DFT results

Compound  Symmetry  Case  Theory  Remark  Defect formation enthalpy ΔH_f [eV]
InGa3Al2As6  P1  neutral As interstitial, 24-atom cell, from the pure elements  PBEsol  -  2.86
Sc4CdZnO8  F-43m, #216  neutral antisite zinc on the scandium sublattice, 28-atom cell, from the pure elements  MACE-MPA-0 (machine-learned potential)  -  6.26
Au5Cu7  C2/m, #12  neutral copper vacancy (site 4 of 4), 36-atom cell, Au-rich  r2SCAN+rVV10  doubtful: it includes the strain energy of another functional's geometry  0.86
VMo5Ge2  P-4m2, #115  neutral antisite vanadium on the molybdenum sublattice (next to 4 Ge, 8 Mo and 2 V), 32-atom cell, from the pure elements  HSE06  doubtful: it includes the strain energy of another functional's geometry  -0.63
Ti2Si3  Fmmm  neutral H interstitial, 30-atom cell, Si-rich  MS-B86bl  doubtful: it includes the strain energy of another functional's geometry  0.72
MgY2Ga2  P4/mbm, #127  neutral antisite yttrium on the gallium sublattice, 30-atom cell, from the pure elements  PBEsol  -  2.36
Ta3Mo5  P4/mmm, #123  neutral antisite tantalum on the molybdenum sublattice (next to 8 Mo), 32-atom cell, Ta-rich  MACE-MPA-0 (machine-learned potential)  -  -0.51
Sc2RhGa8  Cmmm, #65  neutral gallium vacancy (site 2 of 3), 33-atom cell, from the pure elements  PBEsol  -  1.23
GaGeSe  R-3m, #166  neutral gallium vacancy, 24-atom cell, from the pure elements  PBEsol+D3(BJ)  -  2.38
W2Si  I4/mcm, #140  neutral carbon at an interstitial site, 24-atom cell, Si-rich  PBEsol  -  2.64
Co3Ni3Si4  Pmm2, #25  neutral silicon vacancy (site 2 of 4), 30-atom cell, from the pure elements  r2SCAN+rVV10  doubtful: it includes the strain energy of another functional's geometry  2.64
KAsS3  P2_1, #4  neutral potassium vacancy, 30-atom cell, from the pure elements  HSE06  doubtful: it includes the strain energy of another functional's geometry  3.92
NbNiSi2  P4/nmm, #129  neutral silicon vacancy (8-fold site), 32-atom cell, from the pure elements  r2SCAN  doubtful  2.43
Hf3Zr2C3N2  P1, #1  neutral antisite hafnium on the zirconium sublattice (site 1 of 2), 30-atom cell, from the pure elements  r2SCAN  -  -0.07
Ga7Al3  P-1  neutral Ga-on-Al antisite (next to 2 Al and 10 Ga), 30-atom cell, Ga-rich  HSE06  doubtful: it includes the strain energy of another functional's geometry  0.25
TlIn4I5  C2/m, #12  neutral indium vacancy (site 2 of 2), 30-atom cell, from the pure elements  PBEsol  -  0.51